Computed values

With r2SCAN+rVV10, we obtain for a surface Al atom (bonded to 5 O, and to S of the adsorbate; 0.2 Å below the adsorbate-free surface's top heavy atom) beside intact adsorbed EtSH on clean (1-102)-oriented α-Al2O3 surface (coverage 0.82 × 10¹⁴ cm⁻²) (remark: at best metastable, as a reacted form is lower) a shortest Al–O bond length of 1.78 Å, a maximum Al–O bond length of 2.04 Å and a bond length between surface Al and adsorbate S of 2.44 Å.